{"compound": "MgYIr2Ga2", "space_group": "P-3m1", "system": "+2% biaxial strain in the (0001) plane", "method": "PBEsol", "volume per atom [Å³ per atom]": 17.6}
{"compound": "MgLaY", "space_group": "I4mm, tetragonal", "method": "PBEsol", "remark": "doubtful", "ρ(300 K) [μΩ cm]": 145.7}
{"compound": "Ta2V2WFe", "space_group": "P4mm, tetragonal", "method": "r2SCAN", "remark": "doubtful", "formation energy from the elements [eV/atom]": -0.04}
{"compound": "PdAuIn2", "space_group": "P-3m1", "system": "+3% biaxial strain in the (0001) plane", "method": "HSE06", "volume per atom [Å³ per atom]": 22.4}
{"compound": "ordered InSe0.5S0.5", "space_group": "P3m1, trigonal", "method": "rVV10", "volume per atom [Å³ per atom]": 28.9}
{"compound": "WRe3S6Te2", "space_group": "P3m1, trigonal", "method": "HSE06", "remark": "doubtful: it includes the strain energy of another functional's geometry", "formation energy from the elements [eV/atom]": -0.24}
{"compound": "K2Au2SeS", "space_group": "Pmc21, orthorhombic", "method": "PET-MAD-S 1.6 (machine-learned potential)", "bulk modulus B0 [GPa]": 12}
{"compound": "NaCaP", "space_group": "F-43m, cubic", "method": "LDA", "volume per atom [Å³ per atom]": 24.7}
{"compound": "PoGa2Te4", "space_group": "I4/m, tetragonal", "method": "LDA", "second-order elastic constant C33 [GPa]": 69.10, "second-order elastic constant C44 [GPa]": 18.40, "Poisson's ratio νH in the Hill approximation": 0.184, "longitudinal sound velocity vl (polycrystalline) [km s⁻¹]": 2.802, "vt (polycrystal) [km s⁻¹]": 1.744, "Debye temperature from elastic constants [K]": 183.0}
{"compound": "SrB2PtO6", "space_group": "R-3, rhombohedral", "system": "at 2 GPa", "method": "PBEsol", "volume per atom [Å³ per atom]": 11.2}
{"compound": "RaInO6I", "space_group": "P312, trigonal", "method": "r2SCAN+D4", "remark": "doubtful", "hole effective mass mh* harmonically averaged over directions [m_e]": 2.736}
{"compound": "FePt2Ni", "space_group": "P4/mmm", "system": "-2.25% uniaxial strain along [001], other dimensions held", "method": "r2SCAN", "remark": "without LO-TO splitting", "highest phonon wavenumber at q = 0 (without LO–TO splitting) [1/cm]": 246}
{"compound": "Pb4ZnCuO6", "space_group": "C2/m, monoclinic", "method": "SevenNet-l3i5 (machine-learned potential)", "remark": "doubtful: it relaxed to a cell whose proportions differ from the given one's by over 8%", "formation energy from the elements [eV/atom]": -0.90}
{"compound": "Ru5Ni", "space_group": "P-6m2, hexagonal", "system": "at 10 GPa", "method": "PET-OMat-S (machine-learned potential)", "remark": "without LO-TO splitting", "highest phonon wavenumber at q = 0 (without LO–TO splitting) [1/cm]": 287}
{"compound": "Hf2Zr3MoN6", "space_group": "P-62m, hexagonal", "method": "SevenNet-l3i5 (machine-learned potential)", "shear modulus (VRH average) [GPa]": 119.9, "Hill Young's modulus EH [GPa]": 312.3, "second-order elastic constant C11 [GPa]": 415.3, "second-order elastic constant C12 [GPa]": 186.5, "second-order elastic constant C13 [GPa]": 173.9, "second-order elastic constant C33 [GPa]": 468.1}
{"compound": "Mg2OS", "space_group": "Pmmn, orthorhombic", "system": "+1.6% biaxial strain in the (001) plane, other dimensions held", "method": "HSE06+BSE", "RI at 589 nm (incl. excitons)": 2.288}